Task: estimate the r2SCAN+rVV10 result for Sr4Rh3P [Pmm2].
Answer: enthalpy of formation -0.5 eV per atom

Q: What does GGA-PBEsol give for BaMn2PSb [I4mm]?
A: The ρ_calc is 6.492 g/cm^3, the mean NN distance is 2.519 Å, the a-axis length is 3.862 Å, the length of lattice vector c is 13.72 Å and the average nearest-neighbor distance at the 4-coordinate Sb site is 2.557 Å.

Q: What does PBEsol+DMFT give for Cr6AgSe8 [R-3]?
A: The largest long-lived d-shell local moment in the paramagnetic state is 0.386 μB, the instantaneous d-shell moment (maximum over sites) is 1.983 μB and the quasiparticle mass enhancement 1/Z is 1.382.

Task: estimate the r2SCAN+SOC result for La3Au2Ga2 [C2/m] (remark: doubtful: it includes the strain energy of another functional's geometry).
Answer: enthalpy of formation -0.8 eV per atom

Q: What does r²SCAN give for Rb2KRuF6 [Fm-3m]?
A: The enthalpy of formation is -2.6 eV per atom.

Q: What does r²SCAN give for ZrTaMo6 [Amm2]?
A: The average volume per atom is 16 Å³/atom.

Experiment gives unstrained Mo3Al (A15, Pm-3n) a band gap of 0 eV (a metal, no gap).
Q: What does PBEsol+SOC give for Mo3Al [Fm-3m] (in the Fe3Al lattice)?
A: The calculated band gap is 0.0 eV.

Task: estimate the GGA-PBEsol result for W4Ru2CoCu [Amm2] (-2% [001] uniaxial strain) (remark: doubtful).
Answer: energy difference ΔE with respect to the unstrained lattice 5.423 meV per atom

Task: estimate the MACE-MPA-0 (machine-learned potential) result for V6RuPd [Pm-3].
Answer: minimum optical phonon frequency ω_min at the Γ point (imaginary modes negative) 101.4 cm^-1

Task: estimate the PBEsol+DMFT result for Ir3PdNi4 [Pmm2].
Answer: largest long-lived d-shell local moment in the paramagnetic state 0.220 μB, instantaneous d-shell moment (maximum over sites) 1.062 μB and quasiparticle mass enhancement 1/Z 1.448

Task: estimate the GGA-PBEsol result for K2CaCl4 [I4/mmm] (remark: without LO-TO splitting).
Answer: maximum zone-center phonon frequency (no LO-TO splitting) 314 cm^-1

Q: What does DFT-LDA give for VMnFeZn [F-43m] (remark: doubtful: the cell isn't fully relaxed)?
A: The average volume per atom is 11 Å³/atom.

Task: estimate the GGA-PBEsol result for ScPtAuCu [Pmmm] ((001) in-plane biaxial strain of +0.75%).
Answer: average volume per atom 16 Å³/atom

Task: estimate the EAM (force field) result for MoAu5 [P2/m] ((001) in-plane biaxial strain of +0.8%).
Answer: energy difference ΔE with respect to the unstrained lattice 0.398 meV per atom and avg. in-plane stress (+ = tension) 0.450 GPa

In experiments on PtSe2 (1T, P-3m1), the band gap is 0.62 eV (film, bilayer, scanning tunneling spectroscopy).
Q: What does r2SCAN+D3(BJ) give for 1T-platinum diselenide [P-3m1] ((0001) in-plane biaxial strain of +0.75%)?
A: The calculated band gap is 0.0 eV.

Q: What does GGA-PBEsol give for cesium niobate [R3m]?
A: The electron effective mass is 1.71 m₀.